Calculated properties

the Si diffusion jump along the Si³⁺-O-Si⁴⁺ linkage at the -4.0% strained Si(110)/SiO2 interface (model C, across 32, ∠Si-O-Si = 155°) was studied in PET-MAD (a learned potential), where its formation energy relative to the atom in crystalline Si equals 4.76 eV and its migration barrier equals 0.985 eV.